First-principles data

Compound; Space group; Case; Method; Remark; Result; measured
RuIr; P-6m2; (11-20) surface, 4.1 Å film; DFT (PBEsol); -; density of states within about 0.2 eV of the Fermi level 1.760 states/eV per atom; -
D019 WIr3; -; -; r2SCAN+D3(BJ)-ATM; doubtful; density of states within about 0.2 eV of the Fermi level 0.494 states/eV per atom; -
CoPt intermetallic; P4/nmm, #129; -; HSE12s; doubtful: the cells may be in different spin or electronic states, so their differences needn't come from the stated change; "density of states within about 0.2 eV of the Fermi level 0.656 states/eV per atom; spin polarisation near the Fermi level -65.60 %; largest spin moment on one atom 2.266 μB"; CoPt (CuAuI type, P4/mmm): ordered moment = 1.6 μB (for Co, ordered)
Hf5PtZn4 intermetallic; P4/mmm, #123; (101) facet, d_slab = 9.7 Å; HSE06 hybrid DFT; -; density of states within about 0.2 eV of the Fermi level 0.582 states/eV per atom; -
potassium zirconium telluride KZrTe2; R3m, #160; -; DFT (PBEsol); -; "density of states within about 0.2 eV of the Fermi level 0.528 states/eV per atom; mean Fermi velocity 4.186 10⁵ m/s"; -
ordered Sr0.5Ca0.5Ga; Amm2, #38; -; DFT (PBEsol); -; "density of states within about 0.2 eV of the Fermi level 0.547 states/eV per atom; mean Fermi velocity 4.740 10⁵ m/s"; -
niobium sulfide Nb2S; C2/m, #12; (100) facet, d_slab = 20.4 Å; SG4; -; density of states within about 0.2 eV of the Fermi level 0.584 states/eV per atom; -
Mg3Y3CuZn2 intermetallic; P-62m, #189; (10-10) facet, d_slab = 6.4 Å; HSE06 hybrid DFT; -; density of states within about 0.2 eV of the Fermi level 0.806 states/eV per atom; -
molybdenum vanadium sulfide MoVS4; C2/m, #12; atomically thin sheet, 2-layer slab; optB88-vdW; -; density of states within about 0.2 eV of the Fermi level 0.516 states/eV per atom; -
platinum boride Pt4B; R-3m, #166; (0001) facet, d_slab = 10.5 Å; DFT (PBEsol); -; density of states within about 0.2 eV of the Fermi level 0.717 states/eV per atom; -
titanium molybdenum selenide TiMoSe4; Cm, #8; atomically thin sheet, 3-layer slab; DFT-LDA; -; density of states within about 0.2 eV of the Fermi level 0.581 states/eV per atom; -
Sr2CaAu; Pnma; (110) surface, 9.4 Å film; r2SCAN+D3(BJ); -; density of states within about 0.2 eV of the Fermi level 0.893 states/eV per atom; -
iron cobalt nitride Fe6Co2N; I4/mmm, #139; (101) facet, d_slab = 4.1 Å; HSE06 hybrid DFT; -; "density of states within about 0.2 eV of the Fermi level 0.319 states/eV per atom; spin polarisation near the Fermi level -54.13 %; largest spin moment on one atom 3.196 μB"; -
YCuP; P-6m2; (11-20) surface, 9.7 Å film; r2SCAN+SOC; -; density of states within about 0.2 eV of the Fermi level 0.563 states/eV per atom; -
V4GaGe; P4/mmm; -; r2SCAN meta-GGA; -; density of states within about 0.2 eV of the Fermi level 0.713 states/eV per atom; -
Ca3Mg2Ga; Cmmm; (010) surface, 16.1 Å film; r2SCAN+SOC; -; density of states within about 0.2 eV of the Fermi level 0.635 states/eV per atom; -
yttrium nickel selenide Y5NiSe4; I4/m, #87; -; DFT (PBEsol); -; "density of states within about 0.2 eV of the Fermi level 0.660 states/eV per atom; shear modulus (Hill average) 42.60 GPa; Young's modulus (Hill average) 108.5 GPa; elastic constant C11 158.4 GPa; elastic constant C12 50.44 GPa; elastic constant C13 29.91 GPa"; -
iridium nickel oxide IrNiO4; -; film with its surfaces parallel to the (001) planes, roughly 10 angstroms thick, using the ordered phase's crystallographic axes, outermost oxygen atoms replaced by sulfur; MS1; doubtful: the cells may be in different spin or electronic states, so their differences needn't come from the stated change; density of states within about 0.2 eV of the Fermi level 0.523 states/eV per atom; -
lanthanum iridium germanide LaIr2Ge2; P4/nmm, #129; (100) facet, d_slab = 6.4 Å; r2SCAN meta-GGA; -; density of states within about 0.2 eV of the Fermi level 0.466 states/eV per atom; -
quaternary Heusler CrFeCoGe; F-43m, #216; (110) facet, d_slab = 6.0 Å; DFT (PBEsol); doubtful; "density of states within about 0.2 eV of the Fermi level 1.191 states/eV per atom; spin polarisation near the Fermi level 52.25 %; largest spin moment on one atom 2.287 μB"; -
BaY2Ag3 intermetallic; P4/mmm, #123; -; DFT-LDA; -; density of states within about 0.2 eV of the Fermi level 0.753 states/eV per atom; -
YbHgSn; P63mc; -; HSE06 hybrid DFT; doubtful; density of states within about 0.2 eV of the Fermi level 0.121 states/eV per atom; -
strontium nickel silver germanide SrNiAgGe; P4/nmm, #129; (100) facet, d_slab = 7.9 Å; DFT-LDA; -; density of states within about 0.2 eV of the Fermi level 0.496 states/eV per atom; -
Fr2WBr6; -; (111) film, about 12 Å thick (on the ordered crystal's own axes), with I for the outermost Br; HSE06 hybrid DFT; -; density of states within about 0.2 eV of the Fermi level 0.789 states/eV per atom; -
ZrTi2Ni9 intermetallic; R-3m, #166; (0001) facet, d_slab = 6.2 Å; r2SCAN+SOC; -; density of states within about 0.2 eV of the Fermi level 0.917 states/eV per atom; -
BaPdGa intermetallic; -; film with its surfaces parallel to the (110) planes, roughly 10 angstroms thick, using the ordered phase's crystallographic axes, outermost barium atoms replaced by lanthanum; r2SCAN meta-GGA; -; density of states within about 0.2 eV of the Fermi level 0.681 states/eV per atom; -
Ta3Ru2Al intermetallic; P4/mmm, #123; (110) facet, d_slab = 8.4 Å; vdW-DF-C09; -; density of states within about 0.2 eV of the Fermi level 0.602 states/eV per atom; -
niobium titanium carbide NbTi2C3; P-3m1, #164; (10-10) facet, d_slab = 8.0 Å; DFT (PBEsol); -; density of states within about 0.2 eV of the Fermi level 0.328 states/eV per atom; -
dysprosium nickel antimonide DyNiSb2; P4/nmm, #129; -; DFT (PBEsol); -; "density of states within about 0.2 eV of the Fermi level 1.739 states/eV per atom; spin polarisation near the Fermi level -64.94 %; largest spin moment on one atom 4.682 μB"; -
MnCo3Al4 intermetallic; P4/mmm, #123; (110) facet, d_slab = 4.0 Å; HSEsol; -; "density of states within about 0.2 eV of the Fermi level 0.244 states/eV per atom; largest spin moment on one atom 3.954 μB"; -
YCo2Ga2; P4/nmm; (100) surface, 8.1 Å film; TM; -; "density of states within about 0.2 eV of the Fermi level 0.888 states/eV per atom; spin polarisation near the Fermi level -10.09 %; largest spin moment on one atom 1.400 μB"; -
BaRh2In; P63/mmc; (10-10) surface, 4.0 Å film; r2SCAN meta-GGA; doubtful; density of states within about 0.2 eV of the Fermi level 1.192 states/eV per atom; -